Computed values

formula & method & remark & result \\
\hline
the reaction SiO* → O* + Si* on Si-terminated PtSi(011) (axes b < a < c) & harmonic transition-state theory on rev-vdW-DF2 & this method missed its lab check on barriers & lg(k_fwd/s⁻¹) at 200 °C 1.1; lg(k_fwd/s⁻¹) at 300 °C 3.2; lg(k_fwd/s⁻¹) at 400 °C 4.7; log10 γ at 300 °C, γ = reaction probability per gas-surface collision 0.0 \\
loss of one O atom from adsorbed MoO2I2 to the Mo(110) surface, leaving MoOI2* and O* & harmonic transition-state theory on rev-vdW-DF2 & this method missed its lab check on barriers; it probably has a faster way to split & lg(k_fwd/s⁻¹) at 200 °C 8.5; lg(k_fwd/s⁻¹) at 300 °C 9.2; lg(k_fwd/s⁻¹) at 400 °C 9.8; base-10 logarithm of the per-site reverse rate constant in s⁻¹ at 300 °C and unit coverages 6.5; log10 γ at 300 °C, γ = reaction probability per gas-surface collision 0.0 \\
loss of one H atom from adsorbed CH3CH2CH2CH2 to the Rh(111) surface, leaving CH3CH2CHCH2* and H* & harmonic transition-state theory on rev-vdW-DF2 & this method missed its lab check on barriers & lg(k_fwd/s⁻¹) at 200 °C 10.9; lg(k_fwd/s⁻¹) at 300 °C 11.3; lg(k_fwd/s⁻¹) at 400 °C 11.6; base-10 logarithm of the per-site reverse rate constant in s⁻¹ at 300 °C and unit coverages 7.0 \\
the reaction SiHF3* → SiHF2* + F* on Si-terminated hexagonal MoSi2(10-11) & harmonic transition-state theory on optB88-vdW//rev-vdW-DF2 & the same calculation in rev-vdW-DF2 missed its lab check on barriers & lg(k_fwd/s⁻¹) at 200 °C 1.0; lg(k_fwd/s⁻¹) at 300 °C 2.8; lg(k_fwd/s⁻¹) at 400 °C 4.1; log10 γ at 300 °C, γ = reaction probability per gas-surface collision -9.9 \\